First-principles data

Compound; Symmetry; Theory; Result
Rh3InC; Pm-3m; r2SCAN meta-GGA; "permittivity at 633 nm (ε1) -1.7; permittivity at 633 nm (ε2) 25"
Zr10CrSb4As; I422; r2SCAN meta-GGA; "electrons per atom (filled shells, Zr 4d) 3.2; band centre from the Fermi level (filled shells, Zr 4d) -1.76 eV; electrons per atom (filled shells, Cr 3d) 4.9; band centre from the Fermi level (filled shells, Cr 3d) -1.96 eV; electrons per atom (filled shells, Sb 5s) 1.5; band centre from the Fermi level (filled shells, Sb 5s) -10.27 eV"